When a tetragonal titanium aluminide (110)/cubic magnesium aluminate (100) stack is calculated with r2SCAN+rVV10 with HSE06 band edges (remark: this method failed a lab check: a barrier's change between two metals on one substrate), the Ec − EF at the interface is 2.63 eV and the EF − Ev at the interface is 4.64 eV.